- ferroelectric o-phase (Pca21) Hf0.5Zr0.5O2 (001) layer between two grounded Mo (110) contacts, 8 cation planes thick, ordered alloy, bcc Mo strained to fit the film, abrupt single-domain model, polarization counted from cubic fluorite, at the interface that the polarization points toward: r2SCAN+rVV10 (remark: not checked against measurements; the film reconstructed here) areal density of contacts between zirconium in the film and molybdenum in the electrode 13.9 per nm², shortest contact distance between film Zr and electrode Mo atoms 2.80 Å, mean contact distance between the film's zirconium and the electrode's molybdenum atoms 3.18 Å